{"compound": "the gas-phase dissociative electron attachment e⁻ + TiCp(NH2)2 → TiCp(NH2)⁻ + NH2", "method": "ωB97M-V//ωB97X-D3(BJ)", "remark": "not checked against measurements; a ground state's spin is unsure; spin-contaminated", "thermochemical onset at 0 K [eV]": 3.86}